* beta-MoNi4(101) surface, 6.0 Å slab: r²SCAN average DOS within approximately ±0.2 eV of the Fermi level 1.238 states/eV per atom
* AlMo(100) surface [P4/nmm], 6.4 Å slab: HSEsol work function Φ 3.9 eV
* CuO [I4/m]: r²SCAN enthalpy of formation -0.6 eV per atom; vs experiment: CuO (C2/c): formation enthalpy -157 kJ/mol (298 K)
* Ba2CuGa3Ge4 [P-4m2], neutral H interstitial, 30-atom cell: r2SCAN+SOC average DOS within approximately ±0.4 eV of the Fermi level 0.271 states/eV per atom
* Al9Cu2Pt4 [P3m1], neutral Pt vacancy (site 3 of 4), pure-element reservoirs, 45-atom supercell: r2SCAN+D3(BJ)-ATM+SOC (remark: doubtful: it includes the strain energy of another functional's geometry) energy of formation 3.4 eV
* HfPtRuSi2 [I-4m2]: HSE average DOS within approximately ±0.4 eV of the Fermi level 0.281 states/eV per atom
* AsIn4NP2 [Pmm2], substitutional C on the N site, 1 of 4 replaced: r2SCAN+D3(BJ) average DOS within approximately ±0.4 eV of the Fermi level 0.166 states/eV per atom
* KSb4F13 [I-4], neutral Sb vacancy, 36-atom cell: HSE average outward displacement of the defect's nearest neighbors 0.895 Å, largest atomic shift in the host crystal 1.817 Å
* O3Po4S5 [P-43m]: r²SCAN ρ 7.070 g cm⁻³, average nearest-neighbour interatomic distance 2.685 Å, length of lattice vector a 6.259 Å, average distance from O to its 4 nearest neighbors 2.686 Å, average distance from S to its 4 nearest neighbors 2.726 Å
* MnSn2Zr6 [P-62m]: HISS average DOS within approximately ±0.4 eV of the Fermi level 0.759 states/eV per atom
* Ga6N3P2As [C222], Si substituting for P, 1 in 4: GGA-PBEsol (remark: doubtful) net μ_spin per cell 0.124 μ_B, maximum site-projected spin moment 0.021 μ_B
* CrLaO8P2 [P-3], neutral O vacancy (3-fold site), supercell of 36 atoms: optB88-vdW computed max. energy gap near E_F 2.104 eV, computed E_LUMO − E_HOMO 2.104 eV